compound, case, functional, remark, result
hydrogen-passivated Si(100)-2×1 surface with one hydrogen atom on each dimer atom, "etch step (*Si)2(*SiH)SiF + HF(g) + H2O(g) → (*Si)(*SiH)SiF2 + *SiH + H2O(g) (HF breaking the Si-Si back bond, with H2O as the proton's relay; doped with As; As in place of a subsurface Si, two bonds from the site), in-plane cell area of 1.18 nm²", transition-state theory on rev-vdW-DF2//r2SCAN+rVV10, "r2SCAN+rVV10 missed its lab check on barriers; a lower path may exist; a state is metallic, and so sensitive to the k-mesh; for very heavy doping, and the dopant's effect is uncertain by about 0.1 eV", "log10 of the rate constant of crossing the barrier in s⁻¹ (from the adsorbed state, 25 °C) -6.5; log10 of the rate constant of crossing the barrier in s⁻¹ (from the adsorbed state, 250 °C) 1.5; log10 of the rate constant of crossing the barrier in s⁻¹ (from the adsorbed state, 600 °C) 5.8"
amorphous Si3N4 with 4.3 NH2 and 4.3 NH per nm², "etch step (*N)3SiF + HCl(g) → (*N)2SiClF + *NH (HCl breaking the Si-N back bond), at the Si that starts bonded to F at 1.61, N at 1.74, N at 1.74 and N at 1.75 Å, whose 1.74 Å bond breaks, 1.16 nm² cell", transition-state theory on HSE06-D3(BJ)//r2SCAN+rVV10 with a ωB97M-V cluster correction, "r2SCAN+rVV10 missed its lab check on barriers; a higher saddle may lie on the way; a proton is already shared or passed in the adsorbed state; its edge-sharing tetrahedra may be unusually reactive; one patch of a glass that a learned potential made; one site of one small amorphous model; the saddle covers only a later part of the step; the surface is metastable, as it has a lower form", "log10 of the rate constant of crossing the barrier in s⁻¹ (from the adsorbed state, 25 °C) -26.3; log10 of the rate constant of crossing the barrier in s⁻¹ (from the adsorbed state, 250 °C) -9.6; log10 of the rate constant of crossing the barrier in s⁻¹ (from the adsorbed state, 600 °C) -0.7"
hydroxylated α-cristobalite SiO2(101) with 4.9 single silanols per nm², "reaction O-Co(iPr-amd)* + H2O → O-Co(OH)* + HiPr-amd (co-reactant's ligand exchange; following O-H* + Co(iPr-amd)2 → O-Co(iPr-amd)* + HiPr-amd; the grafted Co is bonded to one O and one OH of the surface; iPr-amd = N,N'-diisopropylacetamidinato), surface supercell of 1.63 nm²", transition-state theory on r2SCAN+rVV10, this method missed its lab check on barriers; a lower path may exist; the products lie above the transition state; the reference surface isn't in its lowest form; the reference surface relaxed to a lower form, "log10 of the rate constant of crossing the barrier in s⁻¹ (from the adsorbed state, 100 °C) 10.6; log10 of the rate constant of crossing the barrier in s⁻¹ (from the adsorbed state, 200 °C) 11.1; log10 of the rate constant of crossing the barrier in s⁻¹ (from the adsorbed state, 300 °C) 11.4; log10 of the rate constant of crossing the barrier in s⁻¹ (from the adsorbed state, 400 °C) 11.6"
AlN(10-10) with every surface Al capped by one NH2 and every surface N by one H, "reaction N-AlH2(NMe3)* + NH3 → N-AlH(NH2)(NMe3)* + H2 (co-reactant's ligand exchange; following N-H* + AlH3(NMe3) → N-AlH2(NMe3)* + H2; the grafted Al is bonded to one N and two NH2 of the surface), simulation cell of area 0.93 nm²", transition-state theory on HSE06-D3(BJ)//r2SCAN+rVV10, r2SCAN+rVV10 missed its lab check on barriers, "log10 of the rate constant of crossing the barrier in s⁻¹ (from the adsorbed state, 300 °C) 6.1; log10 of the rate constant of crossing the barrier in s⁻¹ (from the adsorbed state, 400 °C) 6.9"
Ge(001)-(2×1) with no spectator adsorbates around the reaction site, "reaction GaCH3* → Ga* + CH3* (decomposition of an adsorbed fragment; the group's CH3 moves to a surface Ge atom that is two bonds from its site) bridging the two atoms of one dimer (Ge and Ge), surface supercell of 2.56 nm²", transition-state theory on RPBE//r2SCAN+rVV10, r2SCAN+rVV10 missed its lab check on barriers; the surface rearranged as it relaxed, "log10 of the rate constant of crossing the barrier in s⁻¹ (from the start of the path, 300 °C) 4.8; log10 of the rate constant of crossing the barrier in s⁻¹ (from the start of the path, 400 °C) 6.0; log10 of the rate constant of crossing the barrier in s⁻¹ (from the start of the path, 500 °C) 6.8"
fluorinated w-ZnO(10-10) (11.9 F/nm²), "ligand transfer F* + Sn(CH3)4 → CH3* + SnF(CH3)3, which hands CH3 to a top Zn atom (originally bonded to 4 F and 1 O), cell area 1.34 nm²", transition-state theory on rev-vdW-DF2//r2SCAN+rVV10, "r2SCAN+rVV10 missed its lab check on barriers; the surface is metastable, as it has a lower form", "log10 of the rate constant of crossing the barrier in s⁻¹ (from the adsorbed state, 150 °C) 3.6; log10 of the rate constant of crossing the barrier in s⁻¹ (from the adsorbed state, 250 °C) 5.3; log10 of the rate constant of crossing the barrier in s⁻¹ (from the adsorbed state, 350 °C) 6.5"
otherwise clean InP(111)A-2×2, "reaction H* + H* → H2(g) (recombinative desorption) at two bonded surface atoms (In-H and P-H), 1.80 nm² cell", transition-state theory on RPBE//r2SCAN+rVV10, r2SCAN+rVV10 missed its lab check on barriers; a higher saddle may lie on the way, log10 of the rate constant of crossing the barrier in s⁻¹ (400 °C) 2.3; log10 of the rate constant of crossing the barrier in s⁻¹ (550 °C) 4.3; log10 of the rate constant of crossing the barrier in s⁻¹ (700 °C) 5.7
"(0001) surface of α-Al2O3, hydroxylated with 15.3 bridging OH per nm²", "reaction O-H* + O-Ti(OH)3* → (O)2Ti(OH)2* + H2O (condensation; following O-H* + TiCl4 → O-TiCl3* + HCl and then O-TiCl3* + H2O → O-TiCl2(OH)* + HCl and then O-TiCl2(OH)* + H2O → O-TiCl(OH)2* + HCl and then O-TiCl(OH)2* + H2O → O-Ti(OH)3* + HCl; the grafted Ti is bonded to one O and two OH of the surface), simulation cell of area 1.37 nm²", transition-state theory on RPBE//r2SCAN+rVV10, not checked against measurements, log10 of the rate constant of crossing the barrier in s⁻¹ (100 °C) 5.7; log10 of the rate constant of crossing the barrier in s⁻¹ (200 °C) 7.2; log10 of the rate constant of crossing the barrier in s⁻¹ (300 °C) 8.2; log10 of the rate constant of crossing the barrier in s⁻¹ (400 °C) 8.9